At the PBEsol level, a neutral xenon interstitial (Xeᵢ) in PtSSn [Pca2₁] (24-atom cell, from the pure elements) shows a formation energy of 9.46 eV. According to r2SCAN+D3(BJ)-ATM, a neutral hydrogen interstitial (Hᵢ) in Al₃Cu₄ [R-3] (28-atom cell, Al-rich) has a formation energy of 1.30 eV. At the PET-OMat-S (machine-learned potential) level, sodium incorporated on the zirconium sublattice (Na_Zr) in AgHfZr [I4mm] (1 in 9) shows a substitution energy of 2.12 eV. At the r2SCAN level, LaNbPO [P4/nmm] shows a volume of 19.0 Å³ per atom. At the r2SCAN level, Nb₁₄RhTa [P4/mmm] shows a lattice constant a of 6.562 Å and a lattice constant c of 6.553 Å. According to PBEsol, a (100)-oriented surface of BeCsF₃ [P2₁2₁2₁] (9.6 Å film) has an electron affinity of 0.83 eV. According to PBEsol, a neutral aluminum-on-gallium antisite (Al_Ga) (site 1 of 2) in AlGa₂In₄P₇ [R3m] (42-atom cell, from the pure elements) has a formation energy of -0.38 eV. At the PET-OMat-S (machine-learned potential) level, a neutral Ba vacancy (11-fold site) in Ba2VS4 [P21/m] (28-atom cell, from the pure elements) shows a formation energy of 3.47 eV. At the r2SCAN level, a neutral Mg vacancy (site 4 of 5) in Mg15Bi [P-6m2] (32-atom cell) shows a density of states within about 0.4 eV of the Fermi level of 0.409 states/eV per atom. At the r2SCAN level, Cd₂Pb₂S₃Te [Cm] shows a lattice constant a of 13.61 Å, a lattice constant b of 4.110 Å, a lattice constant c of 7.433 Å, a density of 6.974 g/cm³, a mean distance to the nearest neighbour of 2.773 Å and a β of the conventional cell of 98.69 °. According to r2SCAN, the neutral antimony self-interstitial (Sbᵢ) in Au₅SbSi [P4/mmm] (28-atom cell) has a largest shift of a host atom of 0.314 Å. At the PBEsol level, a (110) slab of CoGaMnPt (about 8 Å thick, with Ir for the outermost Co) shows a density of states within about 0.2 eV of the Fermi level of 0.545 states/eV per atom, a spin polarisation near the Fermi level of 8.66 % and a largest spin moment on one atom of 3.707 μB.